DFT results

Within harmonic transition-state theory on r2SCAN+rVV10//rev-vdW-DF2, SiH2(CH3)2(ads) → SiH(CH3)2(ads) + H(ads) on the Mo(110) surface (remark: the same calculation in rev-vdW-DF2 missed its lab check on barriers; it probably has a faster way to split) is found to have a log10 of the forward rate coefficient in s⁻¹ at 200 °C of 12.7, a log10 of the forward rate coefficient in s⁻¹ at 300 °C of 12.7, a log10 of the forward rate coefficient in s⁻¹ at 400 °C of 12.7, a log10(k_rev/s⁻¹) at 300 °C, per site at unit coverages of 10.1 and a log10 of the reactive sticking probability at 300 °C of 0.0.

Within harmonic transition-state theory on r2SCAN+rVV10//rev-vdW-DF2, the reaction TaF5* + Si* → TaF4* + SiF* on Si-terminated TaSi2(10-12) (remark: the same calculation in rev-vdW-DF2 missed its lab check on barriers) is found to have a log10 of the forward rate constant in s⁻¹ at 200 °C, per site at unit coverages of 5.0, a log10 of the forward rate constant in s⁻¹ at 300 °C, per site at unit coverages of 6.3, a log10 of the forward rate constant in s⁻¹ at 400 °C, per site at unit coverages of 7.2 and a log10(k_rev/s⁻¹) at 300 °C, per site at unit coverages of 1.0.

Ta(CH3)3Cl2* + AlH(CH3)2* → Ta(CH3)3Cl* + AlH(CH3)2Cl* on Al3Ta(110) (Al termination) was studied in harmonic transition-state theory on r2SCAN+rVV10//rev-vdW-DF2 (remark: the same calculation in rev-vdW-DF2 missed its lab check on barriers; an adsorbed state has a lower form, perhaps behind a barrier; DFT didn't follow the whole path), where its log10 of the forward rate constant in s⁻¹ at 200 °C, per site at unit coverages equals 3.5, its log10 of the forward rate constant in s⁻¹ at 300 °C, per site at unit coverages equals 5.1 and its log10 of the forward rate constant in s⁻¹ at 400 °C, per site at unit coverages equals 6.2.

Within harmonic transition-state theory on rev-vdW-DF2, Ta(HF)(NH)F2* → Ta(NH)F2* + HF* on TaN(10-11) (ε phase, N-term.) (remark: this method missed its lab check on barriers; freeing the products takes more than this barrier; a reactant or product has no intact minimum) is found to have a log10 of the forward rate coefficient in s⁻¹ at 200 °C of 11.0, a log10 of the forward rate coefficient in s⁻¹ at 300 °C of 11.2 and a log10 of the forward rate coefficient in s⁻¹ at 400 °C of 11.4.